Computed values

Within r²SCAN-D4//ωB97X-D3(BJ), the gas-phase dissociative electron attachment e⁻ + nPrCHO → CH2CH2CHO + CH3⁻ (parent molecule: butanal) (remark: not checked against measurements) is found to have a thermochemical threshold energy at 0 K of 3.52 eV. the appearance of I⁺ from gaseous SiF3I under electron impact (co-products: SiF3 + 2 e⁻) was studied in CCSD(T)//ωB97X-D3(BJ) (remark: not checked against measurements), where its thermochemical threshold energy at 0 K equals 13.61 eV. Within r²SCAN-D4//ωB97X-D3(BJ), the gas-phase dissociative ionization e⁻ + InMe(NCO) → InMe + NCO⁺ + 2 e⁻ (remark: not checked against measurements) is found to have a thermochemical threshold energy at 0 K of 14.44 eV. Within PBE0-D3(BJ)//ωB97X-D3(BJ), the appearance of F⁺ from gaseous SiF2ClI under electron impact (co-products: SiFClI + 2 e⁻) (remark: not checked against measurements) is found to have a thermochemical threshold energy at 0 K of 23.75 eV. the F-loss channel forming SnF2(NH2)⁻ in DEA to gaseous SnF3(NH2) was studied in ωB97M-V//ωB97X-D3(BJ) (remark: not checked against measurements), where its thermochemical threshold energy at 0 K equals 1.41 eV. the gas-phase dissociative ionization e⁻ + HfF(NMe2)3 → Hf(NMe2)3 + F⁺ + 2 e⁻ was studied in ωB97M-V//ωB97X-D3(BJ) (remark: not checked against measurements), where its thermochemical threshold energy at 0 K equals 24.57 eV. Within PBE0-D3(BJ)//ωB97X-D3(BJ), the H-loss channel forming TaHCl3⁻ in DEA to gaseous TaH2Cl3 (remark: not checked against measurements) is found to have a thermochemical threshold energy at 0 K of 0.86 eV. Within B2GP-PLYP-D3(BJ)//ωB97X-D3(BJ), the gas-phase dissociative ionization e⁻ + CHBrI2 → CHI2⁺ + Br + 2 e⁻ (remark: this method's mean absolute error is over its lab check's limit) is found to have a thermochemical threshold energy at 0 K of 10.16 eV. Within B2GP-PLYP-D3(BJ)//ωB97X-D3(BJ), the gas-phase dissociative ionization e⁻ + TiCpBr3 → TiCpBr2 + Br⁺ + 2 e⁻ (remark: not checked against measurements) is found to have a thermochemical threshold energy at 0 K of 14.98 eV. Within ωB97M-V//ωB97X-D3(BJ), the gas-phase dissociative ionization e⁻ + BaMe → Ba + CH3⁺ + 2 e⁻ (remark: not checked against measurements) is found to have a thermochemical threshold energy at 0 K of 11.44 eV. Within ωB97M-V//ωB97X-D3(BJ), the gas-phase dissociative ionization e⁻ + SiF3(acac) → SiF2(acac) + F⁺ + 2 e⁻ (acac: acetylacetonato) (remark: not checked against measurements) is found to have a thermochemical threshold energy at 0 K of 22.51 eV. Within CCSD(T)//ωB97X-D3(BJ), the gas-phase DI process e⁻ + InCl3(AsH3) → 2e⁻ + InCl3⁺ + AsH3 (remark: not checked against measurements) is found to have a thermochemical threshold energy at 0 K of 11.68 eV. the gas-phase dissociative electron attachment e⁻ + SeS → Se⁻ + S was studied in B2GP-PLYP-D3(BJ)//ωB97X-D3(BJ) (remark: not checked against measurements), where its thermochemical threshold energy at 0 K equals 1.84 eV. Within CCSD(T)//ωB97X-D3(BJ), the gas-phase ion-pair formation e⁻ + Nb(O)Me2 → Nb(O)Me⁺ + CH3⁻ + e⁻ (remark: not checked against measurements; some of this molecule's thresholds have a large triples correction) is found to have a thermochemical threshold energy at 0 K of 10.26 eV. the gas-phase dissociative ionization e⁻ + BCl2(AsH3) → BCl2 + AsH3⁺ + 2 e⁻ was studied in CCSD(T)//ωB97X-D3(BJ) (remark: not checked against measurements), where its thermochemical threshold energy at 0 K equals 10.06 eV. Within PBE0-D3(BJ)//ωB97X-D3(BJ), the gas-phase dissociative ionization e⁻ + tBuCOOH → tBu + HOCO⁺ + 2 e⁻ (parent molecule: pivalic acid) is found to have a thermochemical threshold energy at 0 K of 11.73 eV. Within r²SCAN-D4//ωB97X-D3(BJ), the gas-phase dissociative ionization e⁻ + GaCl2(OPh) → GaCl(OPh) + Cl⁺ + 2 e⁻ (remark: not checked against measurements) is found to have a thermochemical threshold energy at 0 K of 17.11 eV. the gas-phase dissociative electron attachment e⁻ + Ta(vinyl)Cl4 → Ta(vinyl)Cl3 + Cl⁻ was studied in B2GP-PLYP-D3(BJ)//ωB97X-D3(BJ) (remark: not checked against measurements), where its thermochemical threshold energy at 0 K equals 0.37 eV. Within ωB97M-V//ωB97X-D3(BJ), the gas-phase ion-pair formation e⁻ + SnH2(NMe2)2 → SnH(NMe2)2⁺ + H⁻ + e⁻ (remark: not checked against measurements) is found to have a thermochemical threshold energy at 0 K of 8.54 eV. Within ωB97M-V//ωB97X-D3(BJ), the gas-phase dissociative electron attachment e⁻ + Mo(EtCp)2H → Mo(EtCp)2 + H⁻ (remark: not checked against measurements) is found to have a thermochemical threshold energy at 0 K of 1.88 eV. the gas-phase ion-pair formation e⁻ + AsMe2(NCO) → AsMe2⁺ + NCO⁻ + e⁻ was studied in CCSD(T)//ωB97X-D3(BJ) (remark: not checked against measurements), where its thermochemical threshold energy at 0 K equals 7.82 eV. Within r²SCAN-D4//ωB97X-D3(BJ), the gas-phase ion-pair formation e⁻ + i-C3F7I → CF3CFICF2⁺ + F⁻ + e⁻ (parent molecule: heptafluoro-2-iodopropane) (remark: not checked against measurements) is found to have a thermochemical threshold energy at 0 K of 10.00 eV. Within ωB97M-V//ωB97X-D3(BJ), the WH + O⁻ channel of DEA to gaseous W(O)H (remark: not checked against measurements) is found to have a thermochemical threshold energy at 0 K of 5.63 eV. Within B2GP-PLYP-D3(BJ)//ωB97X-D3(BJ), the gas-phase dissociative ionization e⁻ + WOCl4(NCMe) → WCl4(NCMe)⁺ + O + 2 e⁻ (NCMe: acetonitrile) (remark: not checked against measurements) is found to have a thermochemical threshold energy at 0 K of 13.33 eV.